Computed values

crystal, system, functional, remark, 0 K thermochemical threshold energy [eV]
gas-phase EI fragmentation pathway Ta(SH)₄ + e⁻ → [Ta(SH)₃]⁺ + SH + 2e⁻, -, PBE0-D3(BJ)//ωB97X-D3(BJ), not checked against measurements, 10.81
the gas-phase ion-pair formation e⁻ + CH2Cl2 → CH2Cl⁺ + Cl⁻ + e⁻, -, ωB97M-V//ωB97X-D3(BJ), not checked against measurements, 8.45
dissociative ionization of gaseous Mn(OH) to Mn + OH⁺ + 2 e⁻ by electron impact, -, ωB97M-V//ωB97X-D3(BJ), not checked against measurements, 16.08
gas-phase dissociative electron attachment e⁻ + Cu(acac)(NCMe) → Cu(NCMe)⁻ (as loosely held pieces) + acac, "NCMe: acetonitrile, acac: acetylacetonato", B2GP-PLYP-D3(BJ)//ωB97X-D3(BJ), not checked against measurements, 3.25
the gas-phase dissociative ionization e⁻ + WSCl → WCl⁺ + S + 2 e⁻, -, B2GP-PLYP-D3(BJ)//ωB97X-D3(BJ), not checked against measurements, 13.56
gas-phase dissociative ionization e⁻ + i-C4H10 → tBu⁺ + H + 2 e⁻, parent molecule: isobutane, r²SCAN-D4//ωB97X-D3(BJ), -, 10.56
gas-phase dissociative electron attachment e⁻ + Bi(NMe2)3 → Bi(NMe2)2⁻ + NMe2, -, B2GP-PLYP-D3(BJ)//ωB97X-D3(BJ), not checked against measurements, 0.73
appearance of O⁺ from gaseous TaOBr under electron impact (co-products: TaBr + 2 e⁻), -, PBE0-D3(BJ)//ωB97X-D3(BJ), not checked against measurements; a ground state's spin is unsure, 21.86